DFT results

Pt₃Ge₂ (Pnma), Ptᵢ / r2SCAN meta-GGA / binding energy of one added Pt atom: -0.70 eV / volume that one added Pt atom takes up: 23.5 Å³ / change of the cell's net moment with one Pt atom added: 0.00 μB